First-principles data

hydroxylated anatase TiO<sub>2</sub>(001) slab with 4.7 terminally bound OH per nm² of surface, surface O atom (bonded to Ti, and to Ti of the adsorbate; accepting an H bond from O; 0.1 Å above the adsorbate-free surface's top heavy atom) beside the adsorbed product of the step O-H* + Ti(NEtMe)4 → O-Ti(NEtMe)3* + HNEtMe, coverage = 0.78/nm2 by HSE06 ΔSCF on r2SCAN+rVV10 geometries (remark: its lab check passed, but had no case like this; the real surface's full reconstruction is left out; the product may have lower forms) -> E<sub>B</sub>(O 1s) (adsorbate-free surface E<sub>vac</sub> = 0, calibrated to one experimental line) 535.62 eV, O 1s core-level shift with respect to the substrate line -0.13 eV
the second transition state in the aqueous cleavage of the Si-N bond of SiF3-NHSi(CH3)3 (a cluster model of SiCN) by F⁻, 3 further explicit waters, etchant at 1 mol/L, associative path; at this point: Si-O forms by ωB97M-V/SMD//B3LYP-D4 -> Wiberg bond index of the Si–N bond to the leaving group 0.70, net atomic charge of the silicon centre from intrinsic atomic orbitals 1.97 e, net atomic charge of the leaving N from IAO population analysis -1.15 e, Wiberg bond index (WBI) for the incipient Si–O bond 0.12
RuTi (Pm-3m), N trapped at a vacancy of Ru, N next to 1 Ru and 4 Ti, including the vacancy's formation, N taken from N2 gas, removed Ru referred to the pure element by PBEsol on rescaled r2SCAN geometries (remark: not checked against measurements) -> dissolution energy neglecting zero-point vibrations 0.61 eV, solution energy including r2SCAN zero-point energy 0.64 eV
alpha-aluminum oxide, O-site As, spin state with total moment 1 μB for defect charge +2 and 0 μB for defect charge +1 by DD-r2SCAN (remark: one charge is never the lowest (negative U); such values missed their lab check) -> classical (Franck-Condon) emission energy for radiative electron capture at charge +2 4.53 eV, Franck-Condon photoionization energy for electron release from charge +1 7.52 eV, vertical PL energy, valence band hole captured by the defect at q = +1 2.63 eV, vertical photoionization energy for hole emission from charge state +2 5.62 eV
amorphous In-Ga oxide (In:Ga = 3:1), O atom (bonded to 4 In at 2.12 to 2.39 Å), defect-free, quenched sample 5 by r²SCAN (remark: such values missed their lab check; a learned potential made the glass) -> ¹⁷O quadrupolar coupling constant C_Q 1.15 MHz, electric field gradient asymmetry parameter 0.56
bare wurtzite ZnO(10-10), ordered monolayer of the thiol C11H25NS (R-SH → RS* + H*, R = 11-aminoundecyl, H* on a surface anion), 2.98 molecules per nm², 1 per cell by r2SCAN+rVV10 on rev-vdW-DF2 geometries (remark: this kind of calculation missed its lab check; such changes were mostly too negative) -> work function shift relative to the uncoated surface, from the vacuum potential step in the absence of band bending -0.85 eV
amorphous In-Zn oxide (In:Zn = 1:5), Zn atom (bonded to 4 O at 1.94 to 2.08 Å), defect-free, quenched sample 5 by r²SCAN (remark: such values missed their lab check; a learned potential made the glass; the sign means little, as η is near 1) -> ⁶⁷Zn quadrupolar coupling constant C_Q 15.6 MHz, electric field gradient asymmetry parameter 0.97
wurtzite aluminum nitride, N vacancy adjacent to Al-site Ga, charge 0, spin 1/2, about C1 symmetry, nucleus: N with 4 Al at 1.87 to 1.89 Å, 4.44 Å from the atom with the most spin by r2SCAN on HSE06 geometries (remark: in a test radical the isotropic part was over 25% off the all-electron value) -> a<sub>iso</sub>(¹⁴N) 18.9 MHz, nitrogen-14 anisotropic hyperfine parameter (A∥ − a)/2 1.90 MHz
cubic CoSi (cobalt monosilicide) (P2<sub>1</sub>3, #198), B20 structure, shear plane (001), shear direction [010], other stress components held at zero by PBEsol -> true shear stress at a shear strain of 16.6% 16.0 GPa, true shear stress at a shear strain of 17.5% 15.8 GPa, true shear stress at a shear strain of 21% 10.9 GPa
amorphous ternary oxide containing gallium and zinc in a mole ratio of 1 to 2, O atom (neighbours Ga at 1.83 Å (which has 4 O), Ga at 1.83 Å (4 O), Zn at 2.00 Å (5 O)), non-defective cell, melt-quench realization 4, spectrum broadened by 1 eV, photon energies calibrated using the experimental ZnO peak by LAK with a full core hole on r2SCAN geometries (remark: not checked against measurements; a learned potential made the glass) -> X-ray absorption cross-section σ at O K-edge peak 1 of 3 1.19 Mb, peak absorption cross section at the oxygen K edge (2nd peak out of 3) 0.59 Mb, σ<sub>abs</sub> at the 3rd of 3 O K-edge peaks 0.50 Mb
monoclinic ZrO2 (P21/c), F on O's site next to N on O's site, charge +1, spin 1/2, on the O site with 3 Zr at a mean 2.09 Å and the O site with 3 Zr at a mean 2.09 Å, about C1 symmetry, nucleus: N with 3 Zr at 2.13 to 2.20 Å, part of the defect and with the most spin by PBEsol on HSE06 geometries (remark: this charge is never the stable one) -> a<sub>iso</sub>(¹⁴N) 13.1 MHz, nitrogen-14 anisotropic hyperfine parameter (A∥ − a)/2 32.4 MHz, C<sub>Q</sub>(¹⁴N) 5.97 MHz, spin-up minus spin-down electron count in the atom's Voronoi cell 0.765 electrons
the second transition state in the aqueous cleavage of the Ga-O bond of Ga(OH)F(H2O)-OGa(OH)2(H2O) (a cluster model of Ga2O3) by HF with H3O⁺, 3 further explicit waters, etchant at 1 mol/L, its parts already together, a path on which the metal first binds the new group; at this point: H transfer by B3LYP-D4/C-PCM -> distance between the central Ga and the leaving O 2.105 angstrom, modulus of the imaginary frequency ω<sub>i</sub> 531 cm-1